Simulation summary

Task: estimate the r2SCAN result for Sc on Al's site in GaAl7N8 (Cm) (an ordered alloy, on the 2a site with 4 N neighbours at a mean 1.90 Å).
Answer: nearest-neighbour distance d<sub>NN</sub> of Sc (neighbour: N), charge +1 2.02 Å, distance of the Sc atom from the lattice site, charge +1 0.11 Å, nearest-neighbour distance d<sub>NN</sub> of Sc (neighbour: N), charge 0 2.05 Å and distance of the Sc atom from the lattice site, charge 0 0.06 Å